Compound & Method & Activation energy E$_a$ (reference: reactants adsorbed separately) [eV] \\
\hline
elementary step cyclo[CCCH$_2$CH$_2$CHCHCHCH$_2$]* + O* -> cyclo[CCCH$_2$CH$_2$CCHCHCH$_2$]* + OH* on the Rh(211) surface & RPBE//rev-vdW-DF2 & 2.08 \\